First-principles data

| crystal | case | theory | remark | result |
|---|---|---|---|---|
| O(2×1)/Mo(110) with threefold-hollow adsorption at θ_O = 0.5 | surface Mo atom (bonded to O and 10 Mo, and to S of the adsorbate; 1.1 Å below the adsorbate-free surface's top heavy atom) beside reacted MeSH (split into CH3S (on Mo) and H (on Mo)), adsorbed at an areal density of 0.89/nm² | r²SCAN+rVV10 | other products may be lower | Mo–O bond length 2.08 Å; smallest bond length d(Mo–Mo) 2.67 Å; longest Mo–Mo bond length 3.18 Å; Mo–S(ads) bond length 2.40 Å |
| aqueous equilibrium C4H15N3²⁺ ⇌ C4H14N3⁺ + H⁺ | ligand, in any protonation state: diethylenetriamine | PBE0-D3(BJ)/SMD//B3LYP-D4 with no outer waters and a literature proton hydration energy | the same calculation in ωB97M-V/SMD missed its lab check; the method's mean absolute error on like measurements is 3.8 log units | −log₁₀ Ka (T = 25 °C) 8.5 |
| neutral H atom interacting with a neutral Sc atom in vacuum | lowest-lying electronic state obtained | scalar-relativistic r²SCAN | - | E(HOMO) at a distance of 0.25 Å -2.63 eV; E(HOMO) at a distance of 0.3 Å -2.51 eV; E(HOMO) at a distance of 0.35 Å -2.49 eV; E(HOMO) at a distance of 0.4 Å -4.10 eV; E(HOMO) at a distance of 0.45 Å -4.13 eV; E(HOMO) at a distance of 0.5 Å -4.16 eV |
| monoclinic hafnium(IV) oxide | Ag at an interstitial site, most stable configuration on the diffusion path | PBEsol | a rival form or path lies close; not checked against measurements | algebraically smallest eigenvalue of Pij, the elastic dipole tensor, in the +1 charge state with EF at the valence-band edge (positive if the crystal expands) 7.5 eV; middle eigenvalue of the elastic dipole tensor, charge state +1, EF at the valence band maximum (positive for lattice expansion) 13.9 eV; largest eigenvalue of the defect force-dipole tensor at charge +1, with the Fermi level at the valence band edge (positive when the defect expands the lattice) 17.8 eV |